Simulation summary

crystal  case  method  remark  core-level Cu 2p3/2 binding energy (from the Fermi level, calibrated to one measured line) [eV]  core-level Cu 2p3/2 binding-energy shift (relative to the substrate's own line) [eV]
bare Cu(111)  surface Cu atom (bonded to 9 Cu, and to Mo of the adsorbate; 0.1 Å below the adsorbate-free surface's top heavy atom; one of 2 alike) beside the adsorbed product of the step MoO2Cl* → MoO2* + Cl* (earlier: MoO2Cl2 dissociates at its bond to Cl), coverage 1.14 per nm²  PBEsol ΔSCF on r²SCAN+rVV10 geometries  its lab check passed, but had no case like this; the product may have lower forms  932.95  0.14